{"compound": "orthorhombic Zr2WGe2Si4", "space_group": "C222", "method": "BEEF-vdW", "formation energy [eV per atom]": -0.36}
{"compound": "InGaAlBN4", "space_group": "I-4", "method": "SOGGA", "mean electronic relative permittivity": 6.181, "long-wavelength refractive index (mean over directions)": 2.486, "birefringence (extraordinary less ordinary index)": 0.030}
{"compound": "Mg2Ru2P", "space_group": "P4/mbm", "method": "vdW-DF-cx", "remark": "doubtful: it includes the strain energy of another functional's geometry", "formation energy [eV per atom]": -0.37}
{"compound": "orthorhombic CdSnSTe", "space_group": "Pmm2", "system": "in the CdHgSTe lattice", "method": "PBEsol", "remark": "without LO-TO splitting", "highest zone-center phonon frequency [cm⁻¹]": 286}
{"compound": "tetragonal scandium indium aluminum nitride ScIn2AlN4", "space_group": "I-4", "method": "PBEsol", "long-wavelength refractive index (mean over directions)": 2.563}
{"compound": "tetragonal Au3GaBi2 intermetallic", "space_group": "I4/mmm", "system": "in the Au3SnBi2 lattice", "method": "PBEsol", "remark": "without LO-TO splitting", "highest zone-center phonon frequency [cm⁻¹]": 170}
{"compound": "ZnS", "space_group": "P3m1", "system": "+2.4% biaxial strain in the (0001) plane", "method": "r2SCAN", "lattice constant a [Å]": 3.900, "lattice constant c [Å]": 24.59, "density [g/cm³]": 3.998, "mean distance to the nearest neighbour [Å]": 2.342, "shortest distance from S to its first shell of neighbours [Å]": 2.340, "longest distance from S to its first shell of neighbours [Å]": 2.368, "measured": "unstrained ZnS (wurtzite, P63mc): density 4.1 g/cm³ (synthetic)"}
{"compound": "rock-salt ScP", "space_group": "Fm-3m", "method": "r2SCAN", "bulk modulus [GPa]": 102}